Q: What does DFT-r2SCAN give for Sn at the Σ5 (210)[001] symmetric tilt grain boundary in fcc Rh (substituting for Rh, 1.24 solute atoms per nm²)?
A: The smallest distance between an tin atom and any rhodium atom is 2.82 angstrom, the QTAIM (Bader) atomic charge of the Sn solute is 0.78 e and the change in grain boundary normal expansion with respect to the clean boundary is 0.05 angstrom.